Calculated properties

1. tetragonal Pd-Zn-Al compound Pd₅Zn₄Al(101) [#123], 9.0-Å-thick slab: DFT-HSE06 electron work function 4.11 eV